Ba2Zr2Al7Pb (P-3m1)
functional: r²SCAN
density ρ: 4.38 g/cc
E_coh: 4.01 eV/atom
total DOS at the Fermi energy: 0.406 per eV per atom

BaSc2Cu9 (R-3m)
functional: r²SCAN
density ρ: 7.08 g/cc
decomposition energy (negative if stable): 107 meV/atom
E_coh: 3.82 eV/atom
total DOS at the Fermi energy: 0.59 per eV per atom

CsTi2W5Bi (P4/nmm)
functional: r2SCAN+rVV10
density ρ: 11.38 g/cc
decomposition energy (negative if stable): 92 meV/atom
E_coh: 6.23 eV/atom
total DOS at the Fermi energy: 0.53 per eV per atom

Hg26SiCS26 (R3m)
functional: HSEsol
density ρ: 7.68 g/cc
decomposition energy (negative if stable): 66 meV/atom

Hg3Bi2Sb2 (R-3m)
functional: r2SCAN+D4
density ρ: 9.95 g/cc
decomposition energy (negative if stable): 48 meV/atom
total DOS at the Fermi energy: 0.33 per eV per atom

ZnNi9O4(OH)8F4 (P2/m)
functional: r2SCAN+U
density ρ: 4.91 g/cc
decomposition energy (negative if stable): 20 meV/atom

RbAgCuTaS4 (Ama2)
functional: r²SCAN
density ρ: 4.44 g/cc
decomposition energy (negative if stable): -2 meV/atom
E_coh: 4.38 eV/atom

BeAl2SnAs4 (I-4)
functional: r2SCAN+rVV10
density ρ: 4.46 g/cc
decomposition energy (negative if stable): 7 meV/atom
E_coh: 3.81 eV/atom